First-principles data

Crystal & Space group & Case & Functional & Remark & PL peak position for radiative electron capture by the +2 charge state [eV] \\
\hline
InAlP2 & No. 115 & fluorine replacing phosphorus & r2SCAN with HSE06 band edges & such peaks were too low in GaN & 0.88 \\